Calculated properties

Formula; Space group; Case; Functional; Strain perpendicular to the (001) plane [%]
Ti3Ru2Ir; I4/mmm; under biaxial strain of -1.2% in the (001) plane; r²SCAN; 1.204
Sc2Ti2Ni7Pd5; I-42m; under biaxial strain of +3% in the (001) plane; r²SCAN; -3.400